First-principles data

crystal, system, functional, remark, "core-level O 1s binding energy (from the vacuum level of the adsorbate-free surface, calibrated to one measured line) [eV]", core-level O 1s binding-energy shift (relative to the substrate's own line) [eV]
α-cristobalite SiO2(101) with 4.9 single silanols per nm², "O atom (in C7H12HfNO2; bonded to H, O and Hf; donating an H bond to O) of the adsorbed product of the step O-Hf(C5H5)(NMe2)2* + H2O2 → O-Hf(C5H5)(NMe2)(OOH)* + HNMe2 (earlier: HfCp(NMe2)3 binds at O-H and loses NMe2 as HNMe2), coverage 0.61 per nm²", HSE06 ΔSCF on r2SCAN+rVV10 geometries, "its lab check passed, but had no case like this; the product may have lower forms; less sure, as electrons probably drifted into a level that the hole pulls down", 538.96, 1.01